Calculated properties

[DFT (r2SCAN)] NiSi2P3 [Imm2], [100] axis strained by +3%, remaining dimensions unchanged: density of states within about 0.2 eV of the Fermi level = 0.264 states/eV per atom, uniaxial stress, positive in tension = 5.331 GPa
[DFT (r2SCAN)] Sr2AuAg [P4/mmm]: density of states within about 0.2 eV of the Fermi level = 0.694 states/eV per atom, mean Fermi velocity = 5.493 10⁵ m/s, Drude plasma energy (mean over directions) = 5.490 eV, Drude plasma energy (in the basal plane) = 5.422 eV, Drude plasma energy (along c) = 5.625 eV, resistivity times mean free path, ρλ (mean over directions) = 12.03 10⁻¹⁶ Ω m²